Simulation summary

Q: What does r2SCAN+rVV10 give for SnGeSe2 (Pmc21)?
A: The electron effective mass is 0.35 mₑ.

Q: What does HSE06 give for rhombohedral Tl₂YSbS₄ (#166)?
A: The calculated band gap is 0.99 eV.

Q: What does r2SCAN give for trigonal Mo₆BC₂ (#162)?
A: The net magnetization is 0.00 Bohr magnetons per atom.

Task: estimate the r2SCAN+rVV10 result for tetragonal lithium calcium arsenide (LiCaAs) (#129).
Answer: net magnetization 0.00 Bohr magnetons per atom